Compound	Space group	System	Theory	Remark	Result	lab value
La8Ge5Bi	I-4	-	HSE12+SOC	-	DOS near E_F (about ±0.4 eV) 0.477 states/eV per atom	-
intermetallic La3Co2Sn7	P2/m	neutral tin-on-cobalt antisite, 24 atoms per supercell	LDA	-	DOS near E_F (about ±0.4 eV) 0.487 states/eV per atom	-
Ga3PSb2	P3m1	germanium atom occupying a gallium lattice site (next to 1 P and 3 Sb), Ge doping level: 16.7%	r²SCAN	-	DOS near E_F (about ±0.4 eV) 0.221 states/eV per atom	-
Ti2NiAl	I4/mmm	neutral Ni vacancy, 32-atom cell	HISS	-	DOS near E_F (about ±0.4 eV) 0.634 states/eV per atom	-
ZrRhAl2	P4/mmm	In substituting for Al, 1 in 16	HSE06	-	DOS near E_F (about ±0.4 eV) 0.443 states/eV per atom	-
intermetallic Mg2Sc3Hf	P4/mmm	-	HSE06	-	DOS near E_F (about ±0.4 eV) 0.726 states/eV per atom; Hill shear modulus 38.88 GPa; Young's modulus (Voigt–Reuss–Hill average) 95.41 GPa; elastic tensor component C11 125.8 GPa; elastic tensor component C12 5.26 GPa; elastic tensor component C13 47.06 GPa	-
Sc2CuAl	P4/mmm	-	TASK	-	DOS near E_F (about ±0.4 eV) 0.531 states/eV per atom	-
MnP-type PdSi	Pnma	Ge substituting for Si, 1 in 16	PBEsol	-	DOS near E_F (about ±0.4 eV) 0.275 states/eV per atom	-
La3Bi2Te	P-3m1	neutral Bi-on-Te antisite, 24-atom cell	HSE06	-	DOS near E_F (about ±0.4 eV) 0.273 states/eV per atom	-
intermetallic ScPt2Zn	P63/mmc	neutral scandium-on-platinum antisite, 32 atoms per supercell	HSEsol	-	DOS near E_F (about ±0.4 eV) 0.368 states/eV per atom	-
intermetallic TaW3	P4/mmm	niobium atom occupying a tungsten lattice site (next to 8 W), 1 in every 24 substituted	r²SCAN	-	DOS near E_F (about ±0.4 eV) 0.401 states/eV per atom	-
titanium aluminum germanide (Ti8Al7Ge)	Imma	pair in the far arrangement	r2SCAN+SOC	-	DOS near E_F (about ±0.4 eV) 0.740 states/eV per atom	-
calcium copper oxide (CaCuO2)	P4/mmm	cadmium atom occupying a copper lattice site, Cd doping level: 12.5%	MS-PBEl	-	DOS near E_F (about ±0.4 eV) 0.153 states/eV per atom	-
WTa4C2N3	P3m1	neutral nitrogen vacancy defect (site 3 of 3), 40 atoms per supercell	BEEF-vdW	-	DOS near E_F (about ±0.4 eV) 0.377 states/eV per atom	-
Hf4Ta2Al3C3	C2/c	neutral C vacancy (site 1 of 2), 24-atom cell	r²SCAN	-	DOS near E_F (about ±0.4 eV) 0.432 states/eV per atom	-
TlCoF6	R-3	Pb substituting for Tl, 1 in 4	r2SCAN+rVV10	doubtful: the run may have ended in a false, metastable or unconverged electronic or spin state	DOS near E_F (about ±0.4 eV) 0.221 states/eV per atom; DOS spin polarization near E_F -99.98 %; largest local magnetic moment (spin contribution) 3.079 Bohr magnetons	-
intermetallic Sr3Ag2Ga7	C2/m	neutral gallium vacancy defect (7-fold site), 36 atoms per supercell	r²SCAN	-	DOS near E_F (about ±0.4 eV) 0.377 states/eV per atom	-
intermetallic SrRu2IrGa4	R-3m	neutral strontium vacancy defect, 32 atoms per supercell	HSEsol	-	DOS near E_F (about ±0.4 eV) 0.439 states/eV per atom	-
Mo3Ni	Pm-3n	Pb substituting for Mo, 1 in 24	HISS	-	DOS near E_F (about ±0.4 eV) 0.681 states/eV per atom	-
ε-tetramanganese nitride	-	-	LDA	-	DOS near E_F (about ±0.4 eV) 1.423 states/eV per atom; DOS spin polarization near E_F 17.30 %; largest local magnetic moment (spin contribution) 3.618 Bohr magnetons	ordered moment 3.85 μB (perovskite type, for Mn, Mn(e) site, antiparallel to Mn(f))
intermetallic ZrNbZn6	P4/mmm	silver atom occupying a zinc lattice site (next to 4 Nb and 8 Zn), 1 in every 24 substituted	r²SCAN	-	DOS near E_F (about ±0.4 eV) 0.531 states/eV per atom	-
Sc4Hf5ZrCo4	P1	-	HSE06	-	DOS near E_F (about ±0.4 eV) 0.808 states/eV per atom	-
NiAs-type AlP	P63/mmc	Fe substituting for Al, 1 in 18	PBEsol	-	DOS near E_F (about ±0.4 eV) 0.271 states/eV per atom; DOS spin polarization near E_F -16.27 %; cell spin magnetic moment 0.797 Bohr magnetons; largest local magnetic moment (spin contribution) 0.671 Bohr magnetons	-
CsCl-type cobalt monosilicide	-	aluminum atom occupying a cobalt lattice site, 1 in every 16 substituted	N12	-	DOS near E_F (about ±0.4 eV) 0.831 states/eV per atom; cell spin magnetic moment 0.001 Bohr magnetons; largest local magnetic moment (spin contribution) 0.000 Bohr magnetons	-
palladium nickel germanide (Pd3NiGe4)	Pm	tin atom occupying a germanium lattice site (next to 2 Ge, 2 Ni and 4 Pd), 1 in every 16 substituted	HSE06	-	DOS near E_F (about ±0.4 eV) 0.236 states/eV per atom	-
intermetallic Mg3Ga	R-3m	germanium atom occupying a gallium lattice site (site 1 of 2), 1 in every 8 substituted	r²SCAN	-	DOS near E_F (about ±0.4 eV) 0.352 states/eV per atom	-
NbRh	Pmma	-	LDA	-	DOS near E_F (about ±0.4 eV) 0.901 states/eV per atom	-
ruthenium triiodide	P-31m	cobalt atom occupying a ruthenium lattice site, 1 in every 6 substituted	r²SCAN	-	DOS near E_F (about ±0.4 eV) 0.685 states/eV per atom; DOS spin polarization near E_F -56.73 %; cell spin magnetic moment 4.941 Bohr magnetons; largest local magnetic moment (spin contribution) 0.654 Bohr magnetons	-
NbWGeSi3	P4mm	neutral N interstitial, 24-atom cell	r2SCAN+rVV10	-	DOS near E_F (about ±0.4 eV) 0.304 states/eV per atom	-
intermetallic La2Ir3Ga	R-3m	-	HSEsol	-	DOS near E_F (about ±0.4 eV) 0.391 states/eV per atom	-
intermetallic Pu2TaRh9	P-3m1	-	r²SCAN	doubtful: a missing or small moment may come from starting with too little spin, or none	DOS near E_F (about ±0.4 eV) 1.884 states/eV per atom; PuRh3–TaRh3 mixing energy (Pm-3m endmembers as reference) 12.34 meV/atom	-
intermetallic Au5Cu	P-62m	silver atom occupying a gold lattice site (next to 9 Au and 3 Cu), 1 in every 30 substituted	LDA	-	DOS near E_F (about ±0.4 eV) 0.285 states/eV per atom	-